First-principles data

a regular Si-Si bond with added 2 F near the interface of SiO2 on Si0.75Ge0.25(001) strained to Si (1.5 Å into the Si0.75Ge0.25 from interface 1) was studied in DFT-HSE06 (remark: one site in one model; a metastable level; includes a wider rearrangement of the stack; this method missed its lab check), where its E(+2/+1) − EV, with EV of Si0.75Ge0.25 equals 0.00 eV.
Within TASK, Au on Si's site near the interface of HfO2/SiO2 on Si0.75Ge0.25(001) strained to Si (3.0 Å into the Si0.75Ge0.25 from interface 1, the upper (001) face of Si0.75Ge0.25 against SiO2) (remark: one site in one model; one charge is only metastable) is found to have an E(+1/0) − EV, with EV of Si0.75Ge0.25 of -0.26 eV and an E(-1/-2) − EV, with EV of Si0.75Ge0.25 of 1.01 eV.